optB86b-vdW on r²SCAN geometries run on ZrSi2 (Cmcm), Y migration by the vacancy mechanism, on Zr's site, paired with a vacancy of Zr, axes c < a < b (remark: the same calculation in r2SCAN missed its lab check) finished: diffusion activation energy at constant vacancy concentration = 5.17 eV